When the complex formed by hafnium substituting for aluminum and the nitrogen vacancy in w-aluminium nitride (charge -2, atom: N with 3 Al at 1.85 to 1.89 Å and 1 Hf at 2.18 Å, 2.2 Å from the defect) is calculated with r2SCAN ΔSCF (remark: such values missed their lab check), the EB(N 1s) − EB(N 1s, perfect crystal) is -1.31 eV, the N 1s initial-state CLS vs. defect-free bulk is -1.04 eV and the final-state relaxation contribution to the N 1s BE shift from the perfect-lattice value is -0.27 eV.
When an N atom (in BClH3N2; bonded to 2 H and N; donating an H bond to N) of the adsorbed product of the step N-BCl2* + N2H4 → N-BCl(NHNH2)* + HCl (earlier: BCl3 binds at N-H and loses Cl as HCl) on β-Si3N4(0001) with 6.0 NH2 and 6.0 NH per nm² (coverage 0.67 per nm²) is calculated with PBEsol ΔSCF on r2SCAN+rVV10 geometries (remark: not checked against measurements; the product may have lower forms), the chemical shift ΔEb of the nitrogen 1s binding energy relative to nitrogen bonded to 2 hydrogen atoms and to nitrogen in N2H4 vapour is -2.53 eV.
We ran r2SCAN ΔSCF on r2SCAN+rVV10 geometries on an N atom (in C8H25N4Zr; bonded to 2 C and Zr; one of 3 alike) of reacted Zr(NMe2)4 (turned into C8H25N4Zr (with H from the slab, on O)) on OH/H-terminated Si0.5Ge0.5(100) (OH on Si and H on Ge of each dimer, alternating sides along the row) (coverage 0.82 per nm²) (remark: not checked against measurements; one random arrangement of the alloy; other products may be lower) and found that its ΔBE(N 1s) relative to N bound to 2 C and Zr in Zr(NMe2)4(g) is -0.73 eV, its initial-state contribution to the N 1s core-level shift relative to N bonded to 2 C and Zr in gas-phase Zr(NMe2)4 is 0.26 eV and its ΔEFS, final-state part of the N 1s CLS referenced to N bound to 2 C and Zr in gaseous Zr(N(CH3)2)4 is -0.99 eV.
We ran PBEsol ΔSCF on r2SCAN+rVV10 geometries on an N atom (bonded to 2 C and Si, and to W of the surface) of intact adsorbed trimethyl(pyrrolidino)silane on clean W(110) (coverage 0.88 per nm²) (remark: not checked against measurements) and found that its core-level N 1s binding-energy shift (relative to N bonded to 2 C and Si in gaseous SiMe3(NC4H8), after adding the adsorbate-free surface's work function) is 0.86 eV.
When an N atom (in a molecule with no bond to the surface; bonded to 2 C and Mo; one of 2 alike) of intact adsorbed Mo(NtBu)2(NMe2)2 on α-cristobalite SiO2(101) surface with 2.4 OSi(CH3)3 and 2.4 OH groups per nm² (coverage 0.61 per nm²) is calculated with r2SCAN ΔSCF on r2SCAN+rVV10 geometries (remark: not checked against measurements; one of several forms of this termination), the N 1s core-level BE shift referenced to N bonded to 2 C and Mo in the isolated Mo(NtBu)2(NMe2)2 precursor is -0.80 eV, the initial-state part of the N 1s shift (relative to N bonded to 2 C and Mo in gaseous Mo(NtBu)2(NMe2)2) is -0.08 eV and the final-state (screening) part of the N 1s shift (relative to N bonded to 2 C and Mo in gaseous Mo(NtBu)2(NMe2)2) is -0.72 eV.
When an N atom (bonded to 6 Ti at 2.06 to 2.16 Å; 3.0 Å from the defect's centre; 1.1 Å into the electrode from the electrode's outer plane that the polarization points towards) at Cl on O's site (1.5 Å into the orthorhombic Hf0.5Zr0.5O2 from the electrode's outer plane that the polarization points towards) in a stack of TiN(111)/orthorhombic Hf0.5Zr0.5O2/TiN(111) stack with 5.6 additional O atoms per nm² is calculated with r2SCAN ΔSCF (remark: atoms' shifts narrowly missed their lab check; one small model of the interface; the oxide has a head-to-head domain wall), the change in the same atom's N 1s binding energy on introducing the defect is -0.09 eV.
When the complex formed by aluminum substituting for silicon and antisite oxygen on the nitrogen sublattice in sinoite (disilicon dinitride oxide) (charge 0, atom: N with 2 Si at 1.69 Å and 1 Al at 1.80 Å, 1.8 Å from the defect) is calculated with r2SCAN ΔSCF (remark: such values missed their lab check), the EB(N 1s) − EB(N 1s, perfect crystal) is -0.74 eV, the N 1s initial-state CLS vs. defect-free bulk is -0.75 eV and the final-state relaxation contribution to the N 1s BE shift from the perfect-lattice value is 0.01 eV.
When an N atom (in C10H31N5Ta; bonded to 2 C and Ta; one of 4 alike) of reacted Ta(NMe2)5 (turned into C10H31N5Ta (with H from the slab, on O)) on hydroxylated anatase TiO2(001) at a terminal OH coverage of 4.7 nm⁻² (coverage 0.78 per nm²) is calculated with HSE06 ΔSCF on r2SCAN+rVV10 geometries (remark: not checked against measurements; the real surface's full reconstruction is left out; other products may be lower), the N 1s binding energy shift with respect to N bonded to 2 C and Ta in gaseous pentakis(dimethylamido)tantalum, average of 5 such atoms is -0.04 eV.
We ran r2SCAN ΔSCF on r2SCAN+rVV10 geometries on an N atom (bonded to 2 H, and to Si of the surface) of intact adsorbed NH2 on H–Si(100)(2×1) with one Si–H bond per dimer atom (coverage 0.85 per nm²) (remark: not checked against measurements; at best metastable, as a reacted form is lower; a bond of the surface opens) and found that its N 1s CLS relative to N coordinated to 3 H in an isolated NH3 molecule is -2.47 eV, its initial-state term of ΔEB(N 1s) relative to N attached to 3 H in NH3 gas is 0.63 eV and its final-state contribution to the N 1s core-level shift relative to N bonded to 3 H in gas-phase NH3 is -3.10 eV.
We ran PBEsol ΔSCF on r2SCAN+rVV10 geometries on an N atom (in C2H6N; bonded to 2 C, and to Ti of the surface) of the adsorbed product of the step W(NtBu)2(NMe2)2 → W(NtBu)2(NMe2)* + NMe2* on pristine TiN(100) (coverage 0.86 per nm²) (remark: not checked against measurements; the product may have lower forms) and found that its core-level N 1s binding-energy shift (relative to N bonded to 2 C and W in gaseous W(NtBu)2(NMe2)2, after adding the adsorbate-free surface's work function) is -2.63 eV.
When an N atom (bonded to H and 2 C, and to Hf of the surface) of intact adsorbed HNEtMe on amorphous HfO2 with 6.7 OH per nm² (coverage 0.84 per nm²) is calculated with r2SCAN ΔSCF on r2SCAN+rVV10 geometries (remark: not checked against measurements; one small patch, and a learned potential made the glass), the core-level N 1s binding-energy shift (relative to N bonded to H and 2 C in gaseous HNEtMe) is -0.14 eV, the initial-state part of the N 1s shift (relative to N bonded to H and 2 C in gaseous HNEtMe) is 1.39 eV and the final-state (screening) part of the N 1s shift (relative to N bonded to H and 2 C in gaseous HNEtMe) is -1.53 eV.
We ran HSE06 ΔSCF on an N atom (bonded to 2 Ga at 1.87 to 1.98 Å and 2 Al at 1.92 to 1.94 Å; 3.3 Å from the defect's centre; 4.1 Å into the Al0.25Ga0.75N from the interface at the Ga face (0001) of Al0.25Ga0.75N) at an N vacancy (charge +3; 4.0 Å into the Al0.25Ga0.75N from the interface at the Ga face (0001) of Al0.25Ga0.75N) in a stack of Al2O3/Al0.25Ga0.75N(0001) (remark: atoms' shifts narrowly missed their lab check; one small model of the interface; the glass has partly ordered) and found that its change in the same atom's N 1s binding energy on introducing the defect is 1.43 eV.